AgGaCl4 (space group I-4) by HSEsol -> calculated band gap 4.8 eV
LaMg2Si2 (space group I4/mmm) by SCAN+rVV10 -> energy of formation -0.5 eV/atom
CaMgAsN3 (space group #4) by r²SCAN -> volume 13 Å³/atom
In4P2NSb (space group #25) by PET-OMAD-S (machine-learned potential) -> bulk modulus 65 GPa